Computed values

low-density a-InGaZnO$_{4}$ model with ρ = 4.75 g·cm⁻³, In atom (bonded to 5 O and 1 H; to 6 O without the defect; 2.40 Å from the defect) at interstitial H (charge -1; as H on metal; nearest metals Ga at 1.7 Å, In at 2.0 Å, In at 2.4 Å, In at 3.2 Å and Ga at 3.4 Å)
functional: DFT-r2SCAN
remark: such values missed their lab check, which had only other elements; a learned potential made the glass; usually not the lowest form at this charge
QCC C_Q for In-115: 329 MHz
asymmetry parameter η of the electric field gradient tensor: 0.65